formula & space group & case & method & nearest-neighbor distance averaged over all atoms [angstrom] & slab thickness d between the centres of the outermost atoms [angstrom] & min. internuclear distance [angstrom] \\
\hline
FeB-type TiSi & Pnma & (001) surface, 7.5 Å film & DFT-PBE & 2.461 & 6.627 & 2.371 \\
(11-20) Cd$_4$S$_3$Se surface & P3m1, no. 156 & 8.5 Å film & DFT-PBE & 2.521 & 7.052 & 2.469 \\
(100) Mn$_2$RuGe surface & Ama2, no. 40 & 6.1 Å film & DFT-PBEsol & 2.487 & 4.549 & 2.445 \\
(110) Cu$_3$Zn surface & Pmmm, no. 47 & 4.2 Å film & DFT-PBEsol & 2.499 & 2.357 & 2.479 \\